Simulation summary

According to MACE-MPA-0 (machine-learned potential), CoSnAl2 (Cmcm) has a compression modulus of 107 GPa.
At the GGA-PBEsol level, Al3CoNi (P3m1) shows a compression modulus of 146 GPa.